Calculated properties

We ran LAK on r2SCAN geometries on an O atom (bonded to 1 Ga and 2 Zn; 3.91 Å from the defect) at interstitial H (charge -1; as a hydroxyl; nearest metals Ga at 2.5 Å, Zn at 2.5 Å, Ga at 2.9 Å, Zn at 2.9 Å and Zn at 3.2 Å) in low-density amorphous InGaZnO4 (4.75 g/cm³) (remark: such values missed their lab check; a learned potential made the glass; metals trap two of the electrons, and in HSE06 such forms are almost never as stable as charge +1; includes a lasting rearrangement of the glass) and found that its oxygen-17 quadrupolar coupling C_Q is -5.06 MHz.
When an N atom (bonded to 2 C and Mo; N-C 1.46 Å, N-Mo 1.96 Å) of intact adsorbed Mo(NMe2)4 on Ru(0001) with one hcp-bound O atom per four top-layer Ru atoms (2×2 periodicity) (θ = 0.99 nm⁻²) is calculated with PBEsol ΔSCF on r2SCAN+rVV10 geometries (remark: its lab check passed, but had no case like this; partly dissociated, with a bond stretched by over 18%), the N 1s BE (vs. EF, one-point calibration to experiment) is 398.33 eV.
We ran RPBE//rev-vdW-DF2 on a C5H5 overlayer on Si-terminated NiSi2(111) (surface cell area 1.54 nm²) (remark: not checked against measurements; a forced packing, past saturation) and found that its ΔEf per adsorbate at 5.9 nm^-2 vs. CH4(g) and H2(g), mean is 8.01 eV.
We ran HSE06 on the N_O–H_i complex in sapphire (Al2O3) (lowest-energy configuration for each charge state) (remark: not checked against measurements) and found that its (+/0) CTL above the VBM is 0.98 eV, its pressure coefficient of ε(+1/0) − EV is -7 meV/GPa and its d(EC − ET)/dp, +1/0 level is 59 meV/GPa.
We ran r2SCAN on r2SCAN+rVV10 geometries on a surface Ru atom (bonded to 6 Al and 4 Ru, and to Cl and Nb of the adsorbate; 0.2 Å above the adsorbate-free surface's top heavy atom) beside reacted NbCl5 (split into Cl3Nb (on Al and Ru) and 2 × Cl (on Al and Ru)) on bare RuAl(110) surface (θ = 1.00 nm⁻²) (remark: other products may be lower) and found that its ground-state QTAIM charge of Ru is -1.54 e and its QTAIM charge of Ru in the presence of the core hole, including the hole's charge is -1.41 e.
We ran r2SCAN on the point defect P_Si in hafnon (HfSiO4) (spin-polarized, total moment 1 μB at charge state 0 and 0 μB at charge state -1) (remark: one charge is never the lowest (negative U); it has rearranged away from the named sites; such values missed their lab check) and found that its E(q = 0, Req of q = -1) − E(q = 0, Req of q = 0) is 2.88 eV and its E(q = -1, Req of q = 0) − E(q = -1, Req of q = -1) is 2.08 eV.
We ran scalar-relativistic MP2 on an isolated neutral Ca–Sr atom pair (different orbitals for different spins, lowest state found) (remark: unlike r2SCAN's) and found that its excess of α over β electrons at an interatomic distance of 0.9 Å is 0.00, its excess of α over β electrons at an interatomic distance of 1.2 Å is 2, its excess of α over β electrons at an interatomic distance of 2.6 Å is 0.00 and its excess of α over β electrons at an interatomic distance of 2.8 Å is 0.00.
We ran r2SCAN on the point defect W_Si in 3C-SiC (in the q = +2 charge state) and found that its off-center displacement of W is 0.00 Å.
We ran scalar-relativistic r2SCAN on an isolated neutral C–Pd atom pair (different orbitals for different spins, lowest state found) and found that its ⟨S²⟩ value at R = 0.45 Å is 2.05, its ⟨S²⟩ value at R = 0.5 Å is 2.05, its ⟨S²⟩ value at R = 0.6 Å is 2.00, its ⟨S²⟩ value at R = 0.7 Å is 0.00, its ⟨S²⟩ value at R = 0.8 Å is 0.00 and its ⟨S²⟩ value at R = 0.9 Å is 0.00.
When electron-impact cracking of SiFClI2 gas to SiFClI⁺ + I + 2e⁻ is calculated with r2SCAN-D4//ωB97X-D3(BJ) (remark: not checked against measurements), the thermodynamic energy threshold E_thr at 0 K is 10.91 eV.
When the tetragonal P42/nmc phase of HfO2 with Al (12.5% of cation sites) and Ce (6.25% of cation sites), charge-balanced by vacancies on 3.12% of the O sublattice (σ = 0, single SQS configuration, Hf26Al4Ce2O62) is calculated with LDA (remark: not checked against measurements; the tetragonal cell is distorted, and is tetragonal only on average), the calculated VBM–CBM gap (counting any defect levels) is 1.99 eV.
We ran transition-state theory on rev-vdW-DF2//r2SCAN+rVV10 (no better than guessing on published processes) on the initial uptake of (cyclopentadienyl)trimethoxohafnium with no inhibitor on wurtzite CoO(0001) with 5.7 bridging OH per nm² (a model of cobalt's native oxide) versus amorphous SiO2 with 4.1 OH per nm² (p_precursor = 10 Pa) (remark: this method missed its lab check on sticking probabilities; first steps on ideal surfaces, not a film's selectivity; one patch of a glass that a learned potential made; the slab has a lower form; this approach missed its lab check on selectivity; this method nearly closes the oxide's gap) and found that its base-10 logarithm of the oxidized-Co-to-SiO2 uptake rate ratio at 150 °C is 0.0, its base-10 logarithm of the oxidized-Co-to-SiO2 uptake rate ratio at 250 °C is 0.3 and its base-10 logarithm of the oxidized-Co-to-SiO2 uptake rate ratio at 350 °C is 1.6.
We ran r2SCAN-D4//ωB97X-D3(BJ) on the gas-phase ligand exchange SiH2I2 + SiH2Cl2 → SiH2ClI + SiH2ClI (remark: not checked against measurements) and found that its ΔH‡ (298 K, singlet path, vs. separated reactants) is 140.9 kJ mol⁻¹.
We ran r2SCAN on Ge (Fd-3m) (sheared along [1-10] on (111), cell otherwise free to relax) and found that its length of the most stretched Ge–Ge bond at 0% shear strain is 2.460 Å, its length of the most stretched Ge–Ge bond at 1.4% shear strain is 2.460 Å, its length of the most stretched Ge–Ge bond at 3.5% shear strain is 2.462 Å, its length of the most stretched Ge–Ge bond at 7% shear strain is 2.466 Å, its length of the most stretched Ge–Ge bond at 10.5% shear strain is 2.474 Å and its length of the most stretched Ge–Ge bond at 14% shear strain is 2.484 Å.
When the reaction O-H* + Hf(MeCp)2Me(OMe) → O-Hf(MeCp)2(OMe)* + CH4 (Hf(MeCp)2Me(OMe) = methoxo(methyl)bis(methylcyclopentadienyl)hafnium) at a full inhibitor layer of acetylacetone (enol) (bound by Hacac + OH* → C5H7O2* + H2O; 3.3 per nm²), less one molecule per cell, on amorphous HfO2 with 6.7 OH per nm² (1.19 nm² cell) is calculated with r2SCAN+rVV10 (remark: an unconfirmed saddle; one patch of a glass that a learned potential made), the qB(reacting O, TS) from Bader charge analysis is -1.30 e, the qB(reacting H, TS) from Bader charge analysis is 0.50 e, the qB(reacting Hf, TS) from Bader charge analysis is 2.38 e and the qB(reacting C, TS) from Bader charge analysis is -0.44 e.
When an extra Mg atom in amorphous Ti42C17N41 (relaxed from the largest voids, mean over sites) is calculated with RPBE on r2SCAN geometries (remark: the same calculation in r2SCAN missed its lab check; a learned potential made the glass; single hops understate the barrier to diffusion), the lowest single-hop migration barrier is 0.85 eV and the saddle-point solution energy of the lowest-barrier hop vs. bulk Mg is 0.39 eV.